perovskite-type BaTiO3 containing 2 K on Ba sites and 2 Nb on Ti sites per 8 formula units, one SQS cell, no residual stress, Cm, pseudocubic axes a ≤ b ≤ c, single domain, 0 K, strain held fixed; PBEsol (remark: the same calculation in r2SCAN+rVV10 missed its lab check; the cell is polar, so this may be a frozen ferroelectric's response); b-axis large-signal dielectric constant κ for a ±1 MV/cm field swing 109; b-axis induced polarization at E = 1 MV/cm (stiffer bias polarity) 8.46 μC cm⁻²; b-axis energy storage density (ESD) at 1 MV/cm in the stiffer sense 3.68 J/cm³; ΔP_b from 0 to 1 MV/cm (E ∥ b, softer sense) 10.74 μC cm⁻²; b-axis energy storage density (ESD) at 1 MV/cm in the softer sense 5.30 J/cm³
(Mg + Sb)-doped rutile TiO2 (12-f.u. cell, Ti sites substituted with 4 Mg and 8 Sb), lowest-energy arrangement among those sampled, no residual stress, space group P42/mnm, a ≤ b on the ideal rutile lattice, single domain, 0 K, constant-strain conditions; LDA (remark: the same calculation in r2SCAN+rVV10 missed its lab check; undoped rutile TiO2 comes out much too soft); b-axis large-signal dielectric constant κ for a ±1 MV/cm field swing 11.5; P_ind along b at 1 MV/cm 0.93 μC cm⁻²; energy storage density at 1 MV/cm along b 0.47 J/cm³
perovskite (BaZrO3)_8 cell with 2 H inserted interstitially and 1 of the Ba sites left empty, putative ground state (lowest found), stress-free, Pmm2, pseudocubic a ≤ b ≤ c, single domain at 0 K, constant-strain (clamped) response; LDA (remark: not checked against measurements); dielectric constant along a between fields of ±1 MV/cm 42.2; change in a-axis polarization from 0 to 1 MV/cm 3.65 μC cm⁻²; W_st (1 MV/cm, E ∥ a) 1.81 J/cm³
periodically repeated stack of (100)-oriented TiO2 and ZrO2 layers on a common anatase lattice, 3 and 1 cation planes in turn, stress-free, space group P21/m, the ideal anatase cell's axes, single domain at 0 K and fixed strain; LDA (remark: the same calculation in r2SCAN+rVV10 missed its lab check); mean out-of-plane relative permittivity over a field sweep of ±1 MV cm⁻¹ 71.3; induced polarization perpendicular to the layers at E = 1 MV/cm 6.23 μC cm⁻²; volumetric energy density on charging to 1 MV cm⁻¹ perpendicular to the layer planes 3.02 J/cm³
perovskite SrZrO3 with 1 Nb for Zr and 1 N for O in 8 formula units, lowest arrangement found, stress-free, space group P1, pseudocubic axes a ≤ b ≤ c, single domain at 0 K and fixed strain; PBEsol (remark: not checked against measurements; the cell is polar, so this may be a frozen ferroelectric's response); dielectric constant along a between fields of ±1 MV/cm 45.6; P(1 MV/cm) − P(0) along a in the stiffer sense 3.94 μC cm⁻²; energy storage density at 1 MV/cm along the a axis, in the stiffer sense 1.95 J/cm³; a-axis polarisation induced by a field of 1 MV/cm in the more polarisable sense 3.96 μC cm⁻²; energy storage density at 1 MV/cm along the a axis, in the softer sense 1.97 J/cm³
(111)-oriented CaTiO3/CaHfO3 perovskite superlattice, 1/1 cation-plane sequence, zero-stress P21/c monodomain, pseudocubic convention a ≤ b ≤ c, fixed-strain response at 0 K; PBEsol (remark: the same calculation in r2SCAN+rVV10 missed its lab check; r2SCAN+rVV10 overestimates undoped CaTiO3's permittivity); mean out-of-plane relative permittivity over a field sweep of ±1 MV cm⁻¹ 50.8; induced polarization perpendicular to the layers at E = 1 MV/cm 4.41 μC cm⁻²; volumetric energy density on charging to 1 MV cm⁻¹ perpendicular to the layer planes 2.19 J/cm³
a (001) superlattice of anatase TiO2 and HfO2, 5 and 1 cation planes in turn, stress-free, space group C2221, the ideal anatase cell's axes a ≤ b, single domain at 0 K and fixed strain; LDA (remark: the same calculation in r2SCAN+rVV10 missed its lab check; functionals disagree on whether it's polar); mean out-of-plane relative permittivity over a field sweep of ±1 MV cm⁻¹ 21.5; induced polarization perpendicular to the layers at E = 1 MV/cm 1.82 μC cm⁻²; volumetric energy density on charging to 1 MV cm⁻¹ perpendicular to the layer planes 0.91 J/cm³
perovskite SrZrO3 with 1 Mg and 2 Ta both substituting for Zr per 8 formula units, lowest-energy arrangement found, stress-free, space group P-1, pseudocubic axes with a ≤ b ≤ c, single domain at 0 K, clamped strain; r2SCAN+rVV10 with PBEsol's Born charges and ε∞ (remark: not checked against measurements); b-axis large-signal dielectric constant κ for a ±1 MV/cm field swing 39.0; P_ind along b at 1 MV/cm 3.36 μC cm⁻²; energy storage density at 1 MV/cm along b 1.67 J/cm³